Simulation summary

ordered Ge0.5Si0.5O2 in Pmmm, No. 47, neutral missing Si atom (site 2 of 2), 48-atom cell, from the pure elements / SCAN (remark: doubtful: it includes the strain energy of another functional's geometry) / E_form: 15.1 eV
WV6Ge in Pm-3, No. 200 / HSE06 hybrid DFT / density of states N(E) averaged over approximately E_F ± 0.4 eV: 0.578 states/eV per atom
Sr2MgAg in P4/mmm, Sn substituting for Mg, 1 in 8 / DFT (PBEsol) / density of states N(E) averaged over approximately E_F ± 0.4 eV: 0.748 states/eV per atom
CsPO3 in Pnma, No. 62, neutral missing Cs atom, 40-atom cell / HSE06 hybrid DFT / calculated largest spacing between adjacent energy levels near the Fermi level: 6.380 eV / calculated highest occupied to lowest unoccupied eigenvalue gap: 0.000 eV / total magnetization of the cell: 1 μ_B / maximum local spin moment: 0.106 μ_B